Computed values

| crystal | symmetry | case | functional | remark | result |
|---|---|---|---|---|---|
| W2C | P-31m | nitrogen interstitial defect, another low site, N next to 6 W and 1 C, host C displaced off the lattice sites, 2.02 Å from the nearest ideal W site | r²SCAN | not checked against measurements; the lowest interstitial has a host atom off its site, which may take a high barrier to reach | relative energy (above r2SCAN's most stable site, which has N next to 6 W, host C displaced off the lattice sites; without zero-point energy) 0.04 eV |
| TiB2 | P6/mmm | carbon interstitial defect, another low site, C next to 4 B and 2 Ti, 1.54 Å from the nearest ideal Ti site | r²SCAN+rVV10 on rescaled r²SCAN geometries | not checked against measurements | relative energy (above r2SCAN's most stable site, which has C next to 2 B, host B displaced off the lattice sites; without zero-point energy) 0.05 eV |
| CoSi | P213 | sulfur interstitial defect, another low site, S next to 3 Co and 2 Si, host Co displaced off the lattice sites, 0.85 Å from the nearest ideal Co site | r²SCAN | not checked against measurements; the small cell strains the interstitial, raising its energy | relative energy (above r2SCAN's most stable site, which has S next to 3 Co and 2 Si, host Si displaced off the lattice sites; without zero-point energy) 0.13 eV |
| Nb2N | P-31m | carbon interstitial defect, another low site, C takes a site of N and pushes that atom out, C next to 6 Nb and 1 N, host N displaced off the lattice sites, 0.14 Å from the nearest ideal N site | r²SCAN | not checked against measurements; the lowest interstitial has a host atom off its site, which may take a high barrier to reach | relative energy (above r2SCAN's most stable site, which has C next to 6 Nb, host N displaced off the lattice sites; without zero-point energy) 0.05 eV |